{"formula": "TiTaC2", "sg": "R-3m, no. 166", "xc": "PBE", "density of states within about 0.2 eV of the Fermi level [states/eV per atom]": 0.286}
{"formula": "S", "sg": "P3221", "experiment": "S (S8 molecular solid, Fddd): density = 2.07 g/cm³ (298 K)", "xc": "PBE+D3(BJ)", "lattice constant c [Å]": 4.432, "density [g/cm³]": 2.283, "mean distance to the nearest neighbour [Å]": 2.088, "mean distance from S to its 2 nearest neighbours [Å]": 2.088}
{"formula": "SnC", "sg": "P63mc", "case": "neutral H interstitial, 32-atom cell, Sn-rich", "xc": "PBEsol", "formation energy [eV]": 1.82}
{"formula": "TaNbC2", "sg": "R-3m", "case": "neutral Ta vacancy, 28-atom cell", "xc": "PBEsol", "mean outward shift of the defect site's first shell of neighbours [Å]": 0.044, "largest shift of a host atom [Å]": 0.108}
{"formula": "Th2Al(101) surface", "sg": "I4/mcm, no. 140", "case": "t_film = 11.2 Å", "xc": "r²SCAN+SOC", "density of states within about 0.2 eV of the Fermi level [states/eV per atom]": 1.183}
{"formula": "monoclinic HfO2", "sg": "P21/c", "case": "(010) surface, 10.3 Å film", "xc": "PBEsol", "ionization energy [eV]": 3.64}
{"formula": "ordered Cd0.5Zn0.5S", "sg": "P3m1, no. 156", "case": "neutral S monovacancy (V_S) (next to 1 Cd and 3 Zn), 36-site supercell, all Δμ = 0 relative to the elemental phases", "xc": "r2SCAN", "remark": "doubtful: it includes the strain energy of another functional's geometry", "formation energy [eV]": 3.59}
{"formula": "Al2TaNbO8", "sg": "Cm", "xc": "LDA", "theoretical band gap [eV]": 3.04}
{"formula": "ordered TaAs0.5P0.5", "sg": "Imm2, no. 44", "case": "neutral P monovacancy (V_P), 36-site supercell, all Δμ = 0 relative to the elemental phases", "xc": "PET-MAD-S 1.6 (machine-learned potential)", "formation energy [eV]": 4.45}
{"formula": "MoS2", "case": "sheet", "xc": "revPBE", "electron affinity [eV]": 4.13}
{"formula": "Li3PSe3S", "sg": "Cm, no. 8", "xc": "LDA", "hole mass (harmonic mean over directions) [m_e]": 0.913, "shear modulus (Hill average) [GPa]": 10.12, "Young's modulus (Hill average) [GPa]": 27.59, "highest zone-centre vibration of the computed cell [cm⁻¹]": 513.2, "energy of mixing from Li3PS4 and Li3PSe4 in the I-42m structure [meV/atom]": 0.725, "Poisson's ratio (Hill average)": 0.363}
{"formula": "Ti4Fe5CoGa2", "sg": "Amm2", "xc": "SevenNet-0 (machine-learned potential)", "transverse speed of sound in a polycrystal [km/s]": 2.595, "elastic Debye temperature [K]": 368.3}
{"formula": "Na2LiTe3", "sg": "Cmcm, no. 63", "xc": "PET-MAD-S 1.6 (machine-learned potential)", "formation energy [eV/atom]": -0.83}
{"formula": "FeW3(110) surface", "sg": "Fm-3m, no. 225", "case": "t_film = 8.7 Å", "xc": "PBE", "density of states within about 0.2 eV of the Fermi level [states/eV per atom]": 0.971, "spin polarisation near the Fermi level [%]": 1.74, "largest spin moment on one atom [μB]": 2.162}
{"formula": "B2 HfCo", "sg": "Pm-3m", "case": "(110) surface, 6.7 Å film", "xc": "PBE", "mean distance to the nearest neighbour [Å]": 2.643, "distance between the film's outermost nuclei [Å]": 4.483, "shortest distance between two atoms [Å]": 2.545}
{"formula": "ThCr2Si2-type BaPd2As2", "sg": "I4/mmm, no. 139", "case": "neutral Pd monovacancy (V_Pd), 25-atom supercell", "xc": "PBEsol", "density of states within about 0.4 eV of the Fermi level [states/eV per atom]": 0.508}